Crystal	Space group	Functional	Result
Sc3TeSe	P2_1/m	DFT-r2SCAN	field gradient Vzz (Te) 13.1 ×10²¹ V/m²; field gradient's asymmetry (Te) 0.02; field gradient Vzz (Se) 4.90 ×10²¹ V/m²; field gradient's asymmetry (Se) 0.39
Rb2WF7	C2/c	r2SCAN+U	hole mass (along b) 29 m_e; hole mass (at 7° from c) 45 m_e
Nb5Ni4P4	I4/m	DFT-r2SCAN	interband ε2 (3 eV) 18; interband ε2 (5 eV) 11
Ag3HfF8	Pm-3m	DFT-HSE06	computed band gap 0.00 eV